r2SCAN predicts that Pb_Mo in MoFe2Al in Fm-3m, no. 225 (1 in 8) (remark: not the ground state; doubtful) has a density of states N(E) averaged over approximately EF ± 0.4 eV of 0.648 states/eV per atom, a near-EF spin polarization of -10.53 %, a M_tot per cell of 2.179 Bohr magnetons and a largest atomic spin magnetic moment of 1.298 Bohr magnetons.